First-principles data

Within GGA-PBEsol, Al₃Ru₂ (I4/mmm) (at the r2SCAN equilibrium geometry) is found to have a ballistic-limit conductance per cross-sectional area, current crossing the (001) plane of 0.288 ×10¹⁵ S/m², a ballistic-limit conductance per cross-sectional area, current crossing the (100) plane of 0.492 ×10¹⁵ S/m², a ballistic-limit conductance per cross-sectional area, current crossing the (110) plane of 0.518 ×10¹⁵ S/m², a ballistic-limit conductance per cross-sectional area, current crossing the (101) plane of 0.485 ×10¹⁵ S/m² and a ballistic-limit conductance per cross-sectional area, current crossing the (111) plane of 0.515 ×10¹⁵ S/m².

Within DLPNO-CCSD(T)/CBS//B3LYP-D4 plus ωB97M-V/SMD solvation with no outer waters, the ligand exchange [WO(O₂)₂(OH)₂]²⁻ + H₂O₂ → [WO(O₂)₃]²⁻ + 2 H₂O in water (ligand, in any protonation state: peroxide) (remark: not checked against measurements, and ωB97M-V/SMD's mean absolute error on binding constants is 8.1 log units) is found to have a decimal logarithm of the equilibrium constant K at 25 °C of 7.3.